Calculated properties

We ran r2SCAN meta-GGA on Li3B2Cl9 [#4] and found that its average volume per atom is 22.9 Å³/atom.